Computed values

MgGeTeO6 in P-31c by r2SCAN meta-GGA => O quadrupolar coupling constant CQ (absolute value) 7.04 MHz, maximum oxygen nuclear quadrupole resonance (NQR) frequency 1.95 MHz